Simulation summary

We ran MS0 on GaHf₂In₃Pd₆ [Cmmm] and found that its average DOS within approximately ±0.4 eV of the Fermi level is 0.343 states/eV per atom. When In₂AlCo₅ [I4/mmm] is calculated with HSE06 hybrid DFT, the average DOS within approximately ±0.4 eV of the Fermi level is 0.300 states/eV per atom, the spin polarization P close to the Fermi level is -35.00 % and the largest on-site spin moment is 2.138 Bohr magnetons. When ZnLa₄ [I4/mmm] is calculated with BLYP, the average DOS within approximately ±0.4 eV of the Fermi level is 1.475 states/eV per atom. We ran DFT-LDA on ScRh2Si2 [Fmmm] and found that its average DOS within approximately ±0.4 eV of the Fermi level is 0.443 states/eV per atom. When Al₉RuMo₂ [P312] is calculated with r2SCAN+SOC, the average DOS within approximately ±0.4 eV of the Fermi level is 0.369 states/eV per atom. When Co3NiSi8 [Pm-3m] (+4.5% biaxial strain in the (110) plane) is calculated with HSE06 hybrid DFT, the average DOS within approximately ±0.4 eV of the Fermi level is 0.231 states/eV per atom, the ΔE vs. the undeformed cell is 38.05 meV atom⁻¹ and the mean in-plane normal stress in the tension-positive convention is 10.29 GPa. When HfTi2S3 [P-62c] is calculated with DFT (PBEsol), the average DOS within approximately ±0.4 eV of the Fermi level is 0.257 states/eV per atom, the G_VRH is 105.6 GPa, the Young's modulus E in the Hill approximation is 258.8 GPa, the maximum phonon frequency at Γ (simulation cell) is 390.2 cm-1, the formation energy referenced to the P6̄m2 phases of TiS and HfS is 18.38 meV atom⁻¹ and the Poisson's ratio (Hill) is 0.226. When W2InGaO8 [Imm2] is calculated with LAK, the average DOS within approximately ±0.4 eV of the Fermi level is 0.443 states/eV per atom. We ran r2SCAN meta-GGA on Al₉CuTi₂ [P3̄m1] and found that its average DOS within approximately ±0.4 eV of the Fermi level is 0.385 states/eV per atom. We ran DFT (PBEsol) on Zr8LiPdAg2 [I4/mmm] (+3% shear strain between [100] and [001]) and found that its average DOS within approximately ±0.4 eV of the Fermi level is 0.750 states/eV per atom, its ΔE vs. the undeformed cell is 3.605 meV atom⁻¹ and its shearing stress is 1.921 GPa. When Mo₃Nb₂Ta [P4/mmm] is calculated with AM05, the average DOS within approximately ±0.4 eV of the Fermi level is 0.712 states/eV per atom. When Ca6AgAuIn4 [I4/mmm] is calculated with HISS, the average DOS within approximately ±0.4 eV of the Fermi level is 0.421 states/eV per atom and the formation energy referenced to the P4/mmm phases of Ca₃AgIn₂ and Ca₃AuIn₂ is 0.545 meV atom⁻¹. We ran SOGGA on Ca₆La₃SrBa₂ [I4mm] and found that its average DOS within approximately ±0.4 eV of the Fermi level is 1.471 states/eV per atom. We ran OFR2 on Pt2Pd [Fmmm] and found that its average DOS within approximately ±0.4 eV of the Fermi level is 1.546 states/eV per atom. When MoW₂TiSi₈ [Pmmm] is calculated with r2SCAN+D3(BJ), the average DOS within approximately ±0.4 eV of the Fermi level is 0.229 states/eV per atom. When La₆As₂SbBi₃ [C2/m] is calculated with HSE06 hybrid DFT, the average DOS within approximately ±0.4 eV of the Fermi level is 0.108 states/eV per atom. We ran LAK on ZnCuLa₂N [P4/mmm] and found that its average DOS within approximately ±0.4 eV of the Fermi level is 0.550 states/eV per atom. We ran DFT-LDA on Pt₂B [Pnnm] and found that its average DOS within approximately ±0.4 eV of the Fermi level is 0.314 states/eV per atom. We ran AM05 on MgCuAl [Imma] and found that its average DOS within approximately ±0.4 eV of the Fermi level is 0.260 states/eV per atom. We ran AM05 on In₃SbSeS [Cmcm] and found that its average DOS within approximately ±0.4 eV of the Fermi level is 0.326 states/eV per atom. When SnZrTiWS₈ [P1̄] is calculated with DFT-LDA, the average DOS within approximately ±0.4 eV of the Fermi level is 0.358 states/eV per atom. When Ag₃Y₂ [I4/mmm] is calculated with r2SCAN meta-GGA, the average DOS within approximately ±0.4 eV of the Fermi level is 0.591 states/eV per atom and the maximum phonon frequency at Γ (simulation cell) is 162.4 cm-1. When Ta2AlW6Ti3 [Imm2] is calculated with DFT-LDA, the average DOS within approximately ±0.4 eV of the Fermi level is 0.938 states/eV per atom. When Ru₄Nb₅Hf₃ [I4/mmm] (+1% [001] uniaxial strain) is calculated with DFT-LDA, the average DOS within approximately ±0.4 eV of the Fermi level is 0.834 states/eV per atom.